First-principles data

compound, case, functional, attractive force drawing Ag back to the surface after 204.38 fs [eV/Å], attractive force drawing Ag back to the surface after 264.38 fs [eV/Å]
bare Ag(100), "recoil ejection of Ag from the surface, kick along the outward normal to the Ag atom, which has 8 Ag-Ag bonds to the surface and is outermost, 1.33 nm² cell at 0 K, one trajectory after a recoil of 3.781 eV", r2SCAN molecular dynamics, 0.61, 0.26